{"formula": "SrHfO3", "sg": "R-3c", "case": "neutral Sr-on-Hf antisite, 40-atom cell", "xc": "DFT (r2SCAN)", "total spin moment m_s of the cell [Bohr magnetons]": 2, "maximum site-projected spin moment [Bohr magnetons]": 0.244}
{"formula": "Ta5V5Ge6", "sg": "Amm2", "case": "Ga substituting for Ge (site 2 of 4), 1 in 12", "xc": "hybrid DFT (HSE06)", "average DOS within approximately ±0.4 eV of the Fermi level [states/eV per atom]": 0.396}
{"formula": "Ba4SrB3N6", "sg": "Im-3m", "xc": "hybrid DFT (HSE06)", "average DOS within approximately ±0.4 eV of the Fermi level [states/eV per atom]": 0.397}
{"formula": "CoAuIn3", "sg": "P3m1", "case": "Sn at the In position (SnIn) (9-fold site), 1 in 18", "xc": "HISS", "average DOS within approximately ±0.4 eV of the Fermi level [states/eV per atom]": 0.239}
{"formula": "Ca4Mg", "sg": "I4/m", "case": "neutral Mg antisite on the Ca site (MgCa), 25-atom cell", "xc": "DFT (LDA)", "average DOS within approximately ±0.4 eV of the Fermi level [states/eV per atom]": 1.162}
{"formula": "LiCdI3", "sg": "C2/m", "case": "isolated sheet, 1 layer", "xc": "rev-vdW-DF2", "electron affinity [eV]": 3.77}
{"formula": "Ga4VO8", "sg": "C2/m", "case": "Co at the Ga position (Co_{Ga}) (4-fold site), 1 in 8", "xc": "GW (G₀W₀@r2SCAN)", "computed highest occupied to lowest unoccupied eigenvalue gap [eV]": 1.733}
{"formula": "Al2PSb", "sg": "R3m", "case": "(11-20) surface, 8.2 Å film", "xc": "BEEF-vdW", "electron affinity [eV]": 4.33}
{"formula": "Te2Se", "case": "neutral Se-on-Te antisite (3-fold site) in a sheet, 48-atom cell, Se-rich", "xc": "hybrid DFT (HSE06)", "E_f [eV]": 0.09}
{"formula": "Pd6Bi5AsSb2", "sg": "P1", "case": "close pair", "xc": "DFT (r2SCAN)", "remark": "doubtful: it includes the strain energy of another functional's geometry", "binding energy E_b of the defect pair (negative for attraction) [eV]": -0.312}
{"formula": "HfSn7B4N4", "sg": "Cm", "xc": "DFT (PBEsol)", "mean separation ⟨d⟩ between hafnium and its 5 closest neighbors [Å]": 2.215, "mean separation ⟨d⟩ between tin and its 5 closest neighbors [Å]": 2.656}
{"formula": "ordered Ge0.75Si0.25", "sg": "Pmma", "case": "Pb at the Ge position (PbGe) (site 3 of 3), 1 in 24", "xc": "MACE-MPA-0 (machine-learned potential)", "substitutional energy [eV]": 1.07}
{"formula": "AlB2-type ScB2", "case": "P at the B position (PB), 1 in 16", "xc": "PET-OMat-S (machine-learned potential)", "substitutional energy [eV]": -0.31}
{"formula": "MgAl2Se4", "sg": "I-42m", "case": "Sb at the Se position (SbSe), 1 in 20", "xc": "DFT (PBEsol)", "total spin moment m_s of the cell [Bohr magnetons]": 1, "maximum site-projected spin moment [Bohr magnetons]": 0.296}
{"formula": "η-AuSn4", "sg": "Ccce", "xc": "DFT (r2SCAN)", "average DOS within approximately ±0.2 eV of the Fermi level [states/eV per atom]": 0.405}
{"formula": "Fe3Pd3PtNi2", "sg": "Cm", "xc": "DFT (r2SCAN)", "volume [Å3/atom]": 13.3}